Calculations on Hf₅CN₄ (No. 87) (fixed Ti₅CN₄ cell) with GGA-PBEsol yield a total DOS at the Fermi energy of 0.193 states/eV per atom.
Calculations on TiTa (No. 166) with GGA-PBEsol yield a total DOS at the Fermi energy of 1.486 states/eV per atom, an average Fermi velocity of 4.334 10⁵ m/s and a relative energy vs. the P3m1 polymorph of -8.61 meV atom⁻¹.
Calculations on Zr₂CN (No. 123) (under uniaxial strain of +2.25% in the [100] direction) with vdW-DF-cx yield a total DOS at the Fermi energy of 0.247 states/eV per atom, an average Fermi velocity of 7.932 10⁵ m/s, an E_strain of 7.965 meV atom⁻¹ and a uniaxial stress σ (positive in tension) of 9.013 GPa.
With DFT-LDA, we obtain for PbSiGe₂ (No. 156) (fixed SnSiGe₂ cell) a total DOS at the Fermi energy of 0.228 states/eV per atom and an average Fermi velocity of 4.054 10⁵ m/s.
With RPBE, we obtain for Fe2Co3Ni (Cm) (+2.25% biaxial strain in the (100) plane) a total DOS at the Fermi energy of 0.871 states/eV per atom, a DOS spin polarization near EF of -64.75 % and a maximum site-projected spin moment of 2.703 μB.
Calculations on RuWO5 (Amm2) (+0.75% biaxial strain in the (100) plane) with WC yield a total DOS at the Fermi energy of 0.233 states/eV per atom.
Calculations on RuSi₂ (No. 225) (fixed CoSi₂ cell) with GGA-PBE yield a total DOS at the Fermi energy of 0.694 states/eV per atom.
Calculations on HgGeN₂ (No. 187) with LAK (remark: doubtful) yield a total DOS at the Fermi energy of 0.380 states/eV per atom and an average Fermi velocity of 3.558 10⁵ m/s.
With PBE+D3, we obtain for Ag₅As (No. 155) (+1.6% biaxial strain parallel to (0001)) a total DOS at the Fermi energy of 0.191 states/eV per atom.
With GGA-PBE, we obtain for KLaRuO₄ (No. 107) a total DOS at the Fermi energy of 0.618 states/eV per atom.
With optB86b-vdW, we obtain for zinc tin nitride (ZnSnN₂) (No. 187) a total DOS at the Fermi energy of 0.288 states/eV per atom.
Calculations on ordered FeGa₀.₅Al₀.₅ (No. 123) with GGA-PBEsol yield a total DOS at the Fermi energy of 1.140 states/eV per atom, an average Fermi velocity of 2.605 10⁵ m/s, a DOS spin polarization near EF of -75.99 % and a maximum site-projected spin moment of 0.755 μB.
Calculations on ZrTi₂N₃ (No. 71) with PBEsol+SOC yield a total DOS at the Fermi energy of 0.421 states/eV per atom.
Calculations on gallium monoarsenide (GaAs) (No. 194) (under an applied pressure of 12 GPa) with PBE+D3(BJ) yield a total DOS at the Fermi energy of 0.361 states/eV per atom.
Calculations on TiP-type molybdenum monocarbide (fixed MoN cell) with LDA (VWN) (remark: doubtful) yield a total DOS at the Fermi energy of 0.334 states/eV per atom.
Calculations on IrNiSi (No. 216) with vdW-DF-cx yield a total DOS at the Fermi energy of 0.787 states/eV per atom and an average Fermi velocity of 3.794 10⁵ m/s.
Calculations on NbZrCN (No. 123) with DFT-LDA yield a total DOS at the Fermi energy of 0.354 states/eV per atom and an average Fermi velocity of 7.837 10⁵ m/s.
Calculations on SrCuNiAs₂ (No. 119) (under uniaxial strain of +3% in the [100] direction) with GGA-PBEsol yield a total DOS at the Fermi energy of 0.340 states/eV per atom, an E_strain of 5.918 meV atom⁻¹ and a uniaxial stress σ (positive in tension) of 3.687 GPa.
With WC, we obtain for NiCu (No. 141) a total DOS at the Fermi energy of 1.007 states/eV per atom and an average Fermi velocity of 1.968 10⁵ m/s.
With DFT-LDA, we obtain for PbCuO₂ (No. 99) a total DOS at the Fermi energy of 0.217 states/eV per atom, an average Fermi velocity of 5.635 10⁵ m/s, a Voigt–Reuss–Hill shear modulus of 29.99 GPa, a VRH Young's modulus of 77.55 GPa, a stiffness matrix element C11 of 196.8 GPa and a stiffness matrix element C12 of 117.4 GPa.
Calculations on MoReTe4 (P-6m2) (at 3 GPa) with DFT-LDA yield a total DOS at the Fermi energy of 0.651 states/eV per atom, a DOS spin polarization near EF of 12.82 % and a maximum site-projected spin moment of 0.354 μB.
Calculations on Pr2CoTiO6 (Fm-3m) with r²SCAN yield a total DOS at the Fermi energy of 1.804 states/eV per atom, a DOS spin polarization near EF of 100 % and a maximum site-projected spin moment of 2.186 μB.
Calculations on TiMoN2 (P4/mmm) with GGA-PBEsol yield a total DOS at the Fermi energy of 0.550 states/eV per atom and an average Fermi velocity of 5.642 10⁵ m/s.
With DFT-LDA, we obtain for A15 Mo₃Ge a total DOS at the Fermi energy of 0.404 states/eV per atom.